Computed values

Within harmonic transition-state theory on r2SCAN+rVV10//rev-vdW-DF2, the reaction Ni(CH2CHCH2)(Cp)* → Ni(CH2CHCH2)* + (Cp)* on Al/Ni-terminated NiAl(110) precovered with 12.8 Al per nm² (0.94 nm² cell) (remark: the same calculation in rev-vdW-DF2 missed its lab check on clean surfaces' barriers; DFT didn't follow the whole path) is found to have a 200 °C forward rate constant, log10(k/s⁻¹) of 7.9, a 300 °C forward rate constant, log10(k/s⁻¹) of 8.8, a 400 °C forward rate constant, log10(k/s⁻¹) of 9.5 and a log₁₀ of the surface reaction probability per collision from the gas phase at 300 °C of -2.1. Within r2SCAN+rVV10, Rh grown pseudomorphically on Os(0001) is found to have a film strain from lattice mismatch, own FCC (111) reference (+ = tensile, − = compressive) of 1.9 %. Within r2SCAN+rVV10, the band of the bend of SiH bonded to three Si (2 modes per cell) at the reacting site after the step Ge2H6(g) → Ge2H5* + H* (at neighbouring atoms of two dimers in one row (bare Si and bare Si)) on Si(001)-2×1 surface without adsorbates (lateral cell size 2.4 nm²) (remark: the product may have lower forms) is found to have a harmonic band position averaged over modes with intensities as weights of 627 cm⁻¹ and a harmonic wavenumber with deuterium substituted for hydrogen of 461 cm⁻¹. Within PBEsol ΔSCF on r2SCAN geometries, As replacing N (AsN) in 2H-aluminum nitride (charge 0, atom: N with 4 Al at 1.91 to 1.92 Å, 4.9 Å from the defect) (remark: such values missed their lab check) is found to have a ΔE_B(N 1s) relative to the perfect crystal of 0.21 eV. Within r2SCAN + T-matrix and Boltzmann transport, Pt replacing Si (PtSi) in β-silicon nitride (off-centre Pt configuration, q = -4, n_def = 1 × 10^20 cm^-3, phonon–electron scattering omitted) (remark: this method missed its lab check on dopants that give free carriers; the defect's scattering is probably a little low; this method makes the pure crystal's conductivity far too high) is found to have a mean phonon scattering rate at 2 THz due solely to defect-induced IFC changes of 1.2 ns⁻¹, a mean phonon scattering rate at 3 THz due solely to defect-induced IFC changes of 11 ns⁻¹, a mean phonon scattering rate at 4 THz due solely to defect-induced IFC changes of 28 ns⁻¹, a mean phonon scattering rate at 6 THz due solely to defect-induced IFC changes of 230 ns⁻¹, a mean phonon scattering rate at 8 THz due solely to defect-induced IFC changes of 240 ns⁻¹ and a mean phonon scattering rate at 12 THz due solely to defect-induced IFC changes of 240 ns⁻¹. Within rev-vdW-DF2 on r2SCAN+rVV10 geometries, one Mo atom on free-standing pristine monolayer 1T-SnS2 (remark: the same calculation in r2SCAN+rVV10 missed its lab check; may not be converged) is found to have a binding energy at the global-minimum site with respect to the free atom, positive if bound of 6.99 eV and an energy of the transition state for crossing the sheet, with the free atom as zero of -3.76 eV. polar orthorhombic (Pca21) ZrO2 with Lu on 12.5% of the cation sites and Ta on 12.5% of the cation sites (stress-free, one quasi-random Zr24Lu4Ta4O64 cell, lowest unconstrained path found for polarization reversal in 32 formula units) was studied in r2SCAN+rVV10 (remark: not checked against measurements), where its barrier height for polarization switching equals 29.3 meV per formula unit. Within RPBE//rev-vdW-DF2, the reaction Al(CH3)* + H* → Al* + CH4* on Co(0001) (remark: this method puts whole depositions too far uphill) is found to have a ΔE_r (each adsorbed species calculated separately) of 0.74 eV. Within B2GP-PLYP-D3(BJ)//ωB97X-D3(BJ), gaseous In(NMe2)2 (name: bis(dimethylamido)indium) (remark: not checked against measurements; a ground state's spin is unsure) is found to have an adiabatic ionization energy (AIE) of 6.33 eV. Within RPBE//rev-vdW-DF2, the step AlH(CH3)2I* + Cu* → AlH(CH3)I* + Cu(CH3)* on the Al-terminated (001) facet of the θ phase of CuAl2 (remark: this method puts whole depositions too far uphill; the surface itself rearranges) is found to have a ΔE_r (each adsorbed species calculated separately) of -0.12 eV. Within HSE06 + Boltzmann transport with a constant mean free path, Mg2Rh5GeB2 [P4/mbm, no. 127] (r²SCAN geometry) (remark: not checked against measurements) is found to have a three-axis-averaged transverse orbital Δρ/ρ(0) at Bℓ = 100 T nm (ℓ the mean free path) of 4.3 %, a three-axis-averaged transverse orbital Δρ/ρ(0) at Bℓ = 1000 T nm (ℓ the mean free path) of 88 %, an ordinary (orbital) longitudinal magnetoresistance averaged over three axes at a field–mean-free-path product of 100 T nm of 2.1 % and an ordinary (orbital) longitudinal magnetoresistance averaged over three axes at a field–mean-free-path product of 1000 T nm of 39 %. the B–Xe pair (neutral atoms, isolated) (head-on impact, CM-frame energies, lowest electronic state obtained) was studied in scalar-relativistic Hartree-Fock (remark: not checked against measurements), where its classical turning point at 1000 eV equals 0.4154 Å and its classical turning point at 3000 eV equals 0.2595 Å. A W atom (in C10H24N3W; bonded to 3 N, and to O of the surface) of the adsorbed product of the step O-H* + W(NtBu)2(NMe2)2 → O-W(NtBu)2(NMe2)* + HNMe2 on hydroxylated α-cristobalite SiO2(101) (single silanols, 4.9 OH/nm²) (surface coverage 0.61 nm⁻²) was studied in PBEsol ΔSCF on r2SCAN+rVV10 geometries (remark: its lab check passed, but had no case like this; its calibration, in a metal, may not carry over; the product may have lower forms; less sure for a transition metal in a compound), where its tungsten 4f7/2 ionisation energy referred to the adsorbate-free surface's vacuum level after calibration against a single measured line equals 38.72 eV. Within HSE06 on r2SCAN geometries, an In atom (bonded to 5 O; 2.72 Å from the defect) at interstitial H (charge +1; as a hydroxyl; nearest metals In at 2.5 Å, In at 2.6 Å, In at 2.7 Å, In at 2.9 Å and In at 3.0 Å) in a-InZnO (In:Zn = 5:1) (remark: such values missed their lab check, which had only other elements; a learned potential made the glass) is found to have a ¹¹⁵In quadrupolar coupling constant C_Q of 252 MHz. A Ti-vacancy complex (VCu–TiCu) in fcc copper (at the lowest point of the migration energy curve) was studied in DFT-PBEsol (remark: a rival form or path lies close; this method missed its lab check), where its minimum principal component of the elastic dipole tensor (positive = expansive) equals -1.8 eV, its second-largest principal component of the elastic dipole tensor (positive if the defect expands the lattice) equals 0.6 eV and its highest principal component of the elastic dipole tensor, P_max (positive for expansion of the host) equals 1.8 eV. Within PBEsol on HSE06 geometries, the vacancy-Si pair (VC–SiC) in 4H-silicon carbide (4H polytype, charge -1, spin 1/2, on the quasi-cubic site of C and the quasi-cubic site of C, about C1 symmetry, nucleus: Si with 4 C at 1.89 to 1.90 Å, 6.07 Å from the atom with the most spin) (remark: the isotropic part lacks core polarization) is found to have a Si-29 contact hyperfine constant of -17.4 MHz and an A_dip(²⁹Si) (A∥ = A_iso + 2A_dip) of -2.85 MHz. Within DFT-r2SCAN, an O atom (bonded to 2 Ga and 1 Zn; 2.42 Å from the defect) at an O vacancy holding one H (charge -1; as H on metal; the missing O was bonded to 2 Ga and 1 Zn; nearest metals Ga at 1.4 Å, Zn at 1.5 Å, Ga at 2.1 Å, Zn at 3.1 Å and Ga at 3.3 Å) in a-GaZnO (Ga:Zn = 2:1) (remark: not checked against measurements; a learned potential made the glass; metals trap two of the electrons, and in HSE06 such forms are almost never as stable as charge +1; without the cell's charged background, about 0.2 eV higher per unit of positive charge; with the core hole its sign may differ) is found to have an initial-state O 1s core-level shift (CLS) from the mean O binding energy in the defect-free film of -0.42 eV and a change in the atom's initial-state O 1s binding energy on introducing the defect of -0.66 eV. Randomly placed Re vacancies in Al6Re [Cmcm] (6.1 per 100 lattice sites, or 43% of the Re sites) was studied in DFT-PBEsol (remark: the perfect host distorts too), where its shortest Re–Re distance equals 4.37 Å, its d_min(Re–Al) equals 2.48 Å and its shortest Al–Al distance equals 2.48 Å. the gas-phase reaction SePh2 → SePh + Ph was studied in CCSD(T)//PBE0-D3(BJ) (remark: not checked against measurements), where its bond-breaking enthalpy at 298 K equals 308.4 kJ mol⁻¹. aqueous [Sn(OH)3]⁻ (trigonal pyramidal, singlet) was studied in B3LYP-D4/C-PCM with no outer waters, where its highest ν_harm equals 3794 cm⁻¹. Within r2SCAN+rVV10//rev-vdW-DF2, SiCl/NiSi2(111) adlayer system with Si termination (simulation cell of 1.15 nm² in the surface plane) (remark: not checked against measurements) is found to have an adlayer formation energy per adsorbate at 0.9 nm⁻², from SiH4(g), HCl(g) and H2(g) of -0.80 eV, an adlayer formation energy per adsorbate at 3.5 nm⁻², from SiH4(g), HCl(g) and H2(g) of -1.29 eV, an adlayer formation energy per adsorbate at 5.2 nm⁻², from SiH4(g), HCl(g) and H2(g) of -1.33 eV and an adlayer formation energy per adsorbate at 10.4 nm⁻², from SiH4(g), HCl(g) and H2(g) of -0.87 eV. polar orthorhombic (Pca21) ZrO2 with Sn on 3.12% of the cation sites (stress-free, one Zr31SnO64 SQS, monodomain, 1 = long axis, 3 = polarization direction with fluorite as the nonpolar reference) was studied in DFT-HSE06 (remark: not checked against measurements), where its elastic stiffness constant C44 equals 89 GPa, its elastic stiffness constant C55 equals 77 GPa and its elastic stiffness constant C66 equals 119 GPa. near-interfacial V_O in an amorphous SiO2/InGaZnO4 bilayer, both layers amorphous (at a depth of 0.7 Å in amorphous InGaZnO4 from interface 2, with 1 In, 1 Si and 1 Zn nearest neighbors) was studied in TASK (remark: one site in one model; one charge is only metastable; the glass itself may hold the carrier; a lower structure may be missing; the same calculation in HSE06 missed its lab check), where its +2/+1 trap level above the valence band edge of amorphous InGaZnO4 equals 2.81 eV and its +2/0 trap level above the valence band edge of amorphous InGaZnO4 equals 2.49 eV. P21/c Hf0.5Zr0.5O2 with 12.5% of the cations replaced by Al and 12.5% by Nb (zero external stress, random alloy modelled by one Hf12Zr12Al4Nb4O64 SQS) was studied in DFT (LDA), where its mean static dielectric constant at fixed strain equals 19.7, its smallest principal static relative permittivity, strain-clamped equals 16.3, its intermediate principal value of the clamped static dielectric tensor equals 20.7 and its largest principal static relative permittivity ε^S equals 22.2. The H-vacancy pair (H_i–V_O) in wurtzite zinc oxide [P63mc, no. 186] (total magnetic moment 0 μB for q = +3 and 1 μB for q = +2, metastable configuration at q = +2) was studied in DD-r2SCAN (remark: one charge is never the lowest (negative U); the pair isn't bound at some charges; such values missed their lab check), where its energy released on relaxing charge state +3 from the equilibrium geometry of charge state +2 to its own equals 1.23 eV, its Huang–Rhys factor in charge state +3, starting from the geometry of charge state +2 equals 70, its effective phonon energy ħΩ in charge state +3, along the +3/+2 configuration coordinate equals 15 meV, its effective phonon energy ħΩ in charge state +2, along the +3/+2 configuration coordinate equals 15 meV and its emission linewidth at 0 K for hole capture by the +2 charge state equals 0.42 eV. An O atom (neighbours Zn at 1.93 Å (which has 4 O), Zn at 1.95 Å (3 O), Ga at 1.96 Å (4 O), Zn at 1.97 Å (4 O); 2.86 Å from the defect) at an O vacancy (charge +2; the missing O was bonded to 4 Zn; nearest metals Zn at 2.4 Å, Zn at 2.5 Å, Zn at 2.5 Å, Zn at 2.7 Å and Zn at 3.6 Å) in a-GaZnO (Ga:Zn = 1:5) was studied in LAK on r2SCAN geometries (remark: such values missed their lab check; a learned potential made the glass), where its ¹⁷O quadrupole coupling C_Q (eQV_zz/h) equals 2.32 MHz and its electric field gradient asymmetry parameter equals 0.40. Within RPBE//r2SCAN+rVV10, Cl adsorbed on clean InP(110), coverage 16.3 nm⁻² (lateral cell area of 1.47 nm²) (remark: a rebuilt layer, which a real surface needn't reach; r2SCAN+rVV10 missed its lab check on level shifts) is found to have a vacuum level offset between the modified and unmodified surfaces (modified minus unmodified), referenced to the bulk-like region of the slab of 1.44 eV. Within ωB97M-V with measured sublimation enthalpies, IrH(PF3)4(g) + 9/2 O3(g) → Ir(s) + 4 POF3(g) + 9/2 O2(g) + 1/2 H2O(g) (remark: this method missed its lab check) is found to have a ΔH_r at 298 K of -18.94 eV. An O atom (of a hydroxyl; neighbours Zn at 2.17 Å (which has 5 O), In at 2.28 Å (6 O), In at 2.30 Å (6 O); H at 0.972 Å; 0.97 Å from the defect) at interstitial H (charge -1; as a hydroxyl; nearest metals In at 2.3 Å, In at 2.7 Å, Zn at 2.8 Å, In at 2.8 Å and Zn at 3.0 Å) in a-InZnO (In:Zn = 1:1) was studied in DFT-r2SCAN (remark: not checked against measurements; a learned potential made the glass; it may ionize in a larger cell; metals trap two of the electrons, and in HSE06 such forms are almost never as stable as charge +1; includes a lasting rearrangement of the glass; without the cell's charged background, about 0.2 eV higher per unit of positive charge; with the core hole its sign may differ), where its initial-state O 1s core-level shift (CLS) from the mean O binding energy in the defect-free film equals 0.74 eV and its change in the atom's initial-state O 1s binding energy on introducing the defect equals 0.91 eV. Within DFT-r2SCAN, Ba replacing Zr (BaZr) in monoclinic zirconia [P21/c, no. 14] (net charge -2 e) (remark: such values missed their lab check, which had only other elements; HSE06 may give another structure) is found to have a Zr 3d E_B(defective) − E_B(pristine) in the initial-state picture for an atom 3.4 Å from the defect centre of -0.51 eV, a Zr 3d binding energy shift from the defect-free crystal in the initial-state approximation, for one atom 3.5 Å from the defect centre (lower value of 2 site types at this distance) of -0.43 eV, an initial-state Zr 3d core-level shift (CLS, binding-energy scale) from pristine bulk for one atom in the shell 3.5 Å from the defect center, higher in value of the shell's 2 site classes of -0.30 eV, a Zr 3d binding energy shift from the defect-free crystal in the initial-state approximation, for one atom 3.6 Å from the defect centre (lower value of 2 site types at this distance) of -0.37 eV, an initial-state Zr 3d core-level shift (CLS, binding-energy scale) from pristine bulk for one atom in the shell 3.6 Å from the defect center, higher in value of the shell's 2 site classes of -0.29 eV and a Zr 3d E_B(defective) − E_B(pristine) in the initial-state picture for an atom 4.0 Å from the defect centre of -0.54 eV. Within DD-PBE0 on HSE06 geometries, the vacancy-N pair (VGa–NO) in monoclinic gallium oxide (charge -1, spin 1/2, on the Ga site with 4 O at a mean 1.84 Å and the O site with 3 Ga at a mean 1.87 Å, about C1 symmetry, nucleus: Ga with 5 O at 1.89 to 2.05 Å, 3.69 Å from the atom with the most spin) (remark: this charge is never the stable one; the isotropic part lacks core polarization) is found to have a Fermi contact term for ⁶⁹Ga of 9.77 MHz and an axial hyperfine coupling constant b of ⁶⁹Ga (with A∥ = a + 2b) of 1.88 MHz. Vacancy-trapped chlorine in tantalum [Im-3m, no. 229] (Cl adjacent to 5 Ta, relative to the vacancy-free host and Cl2 gas) was studied in DFT-r2SCAN (remark: not checked against measurements), where its dissolution energy neglecting zero-point vibrations equals 1.48 eV and its solution energy E_sol including zero-point energy equals 1.50 eV.